First-principles data

At the PBEsol at r2SCAN's lattice level, the Mg_{Si}–F_{C} pair in 4H-silicon carbide (4H host, defect with charge -1 and Cs point-group symmetry) shows a bond length F-Si (at the defect) of 1.658 Å.